HSEsol gives the point defect As_{Ge} (site 1 of 2) in Si3Ge2Sn (P3m1) (12.5% As substitution) a computed HOMO-LUMO gap of 0.000 eV.

rVV10 predicts that the point defect Cl_{Se} (site 4 of 4) in SnPbGe2Se4 (Pm) (with 25% chlorine and +2.25% equibiaxial strain parallel to (001) in the ordered crystal's frame) has a computed HOMO-LUMO gap of 0.000 eV.

LDA gives the point defect Te_{P} in In3GaP4 (P-43m) (25% Te substitution) a computed HOMO-LUMO gap of 0.000 eV.

PBEsol+D3 predicts that a neutral Al interstitial in In4AlPAs4 (Cm) (30-atom cell) (remark: doubtful: the moment doesn't fit the electron count, so bands are partly filled on this k-mesh) has a computed HOMO-LUMO gap of 0.000 eV.

PBE predicts that Nb2OC (Imm2) has a computed HOMO-LUMO gap of 0.000 eV.

PBE predicts that Al substituting for Si (site 3 of 3) in SnSi5Ge6 (P-4m2) (20% Al) has a computed HOMO-LUMO gap of 0.000 eV.

PBE gives the point defect F_{C} (next to 3 Nb and 3 Ta) in TaNb3C2 (P3m1) (1 out of 8) a computed HOMO-LUMO gap of 0.000 eV.

PBE gives the neutral point defect Va_{Te} in altaite (PbTe) (32-atom supercell) a computed HOMO-LUMO gap of 0.192 eV.